Within r2SCAN, zinc telluride (ZnTe) is found to have a ΔEf of -0.56 eV atom⁻¹. Experimentally, it has a formation enthalpy of -28.5 kcal/mol (298 K). ordered AlP₀.₅As₀.₅ in R3m was studied in r2SCAN+D3(BJ), where its ΔEf equals -0.66 eV atom⁻¹.